Compound & Case & Theory & Remark & Transition-state energy relative to the neutral passivated site and a hole at the silicon valence-band edge [eV] \\
\hline
Si DB with Si_2O backbonding near the HfSiO$_{4}$/Si(001) interface & 0.6 Å into the Si from interface 2, the lower (001) face of Si against HfSiO4, total charge +1, reaction: Si-H → bare Si + H in a nearby bond & r2SCAN & one path at one site in one model; the same calculation in HSE06 missed its lab check & 2.39 \\